Calculated properties

According to r2SCAN+rVV10, HgSnS2 [P63mc] has a harmonic mean of the directional hole effective masses of 0.954 m₀.

According to vdW-DF-C09, Sr2Zn4AlGaGe2 [Amm2] has a theoretical energy band gap of 0.00 eV.

According to r2SCAN, TlLiZn3O4 [Cm] has a relative permittivity εr (electronic contribution, averaged over directions) of 5.130 and a polarization-averaged long-wavelength refractive index of 2.265.

At the PET-OMat-S (machine-learned potential) level, SnGeSi2O8 [Cmmm] shows a min. optical phonon freq. at Γ (imag. as negative) of 147.9 cm-1, an isotropic average of the lattice thermal conductivity tensor at 300 K of 20.60 W/m·K and a κl,avg (300 K, no isotope scattering) of 21.28 W/m·K.